First-principles data

[MACE-MPA-0 (machine-learned potential)] CsKCdSe2 (P-4m2): Hill-averaged shear modulus GH = 8.84 GPa, isotropic Young's modulus in the Voigt–Reuss–Hill (VRH) scheme = 23.24 GPa, elastic modulus C11 = 31.52 GPa, elastic modulus C12 = 11.87 GPa, elastic modulus C13 = 15.32 GPa, elastic modulus C33 = 43.78 GPa
[PET-OMat-S (machine-learned potential)] orthorhombic NbCr₃C₄ (niobium chromium carbide) (Pmmm, no. 47): Hill-averaged shear modulus GH = 134.5 GPa, isotropic Young's modulus in the Voigt–Reuss–Hill (VRH) scheme = 336.9 GPa, VRH Poisson's ratio = 0.252, speed of sound (longitudinal, polycrystalline) = 7.867 km s⁻¹, transverse sound velocity vt of the polycrystalline aggregate = 4.527 km s⁻¹, Debye temperature (elastic) = 709.4 K
[PET-OMat-S (machine-learned potential)] PdIr3Ge4 (Pm): Hill-averaged shear modulus GH = 67.10 GPa, isotropic Young's modulus in the Voigt–Reuss–Hill (VRH) scheme = 176.6 GPa, VRH Poisson's ratio = 0.316, speed of sound (longitudinal, polycrystalline) = 4.463 km s⁻¹, transverse sound velocity vt of the polycrystalline aggregate = 2.316 km s⁻¹, Debye temperature (elastic) = 305.3 K
[MACE-MPA-0 (machine-learned potential)] In4AlP4As (Imm2): Hill-averaged shear modulus GH = 29.52 GPa, isotropic Young's modulus in the Voigt–Reuss–Hill (VRH) scheme = 77.65 GPa, VRH Poisson's ratio = 0.316, Vickers hardness (empirical model) = 4.457 GPa, speed of sound (longitudinal, polycrystalline) = 4.990 km s⁻¹, transverse sound velocity vt of the polycrystalline aggregate = 2.591 km s⁻¹